Simulation summary

Cl on the Al site at the coincidence interface between Al3Sc(111) and Ti-terminated TiN(111), substitutional solute on the Al sublattice at 1.1 Å from the interfacial plane, 0.87 nm² per solute, 1:4 supercell matching, rotation 0°, in-plane strain in TiN of -3.4% and -3.4%
functional: r²SCAN
remark: not checked against measurements; an idealized interface, with no sites tried inside the TiN
segregation energy from a substitutional site in bulk Al3Sc (negative if bound): -0.53 eV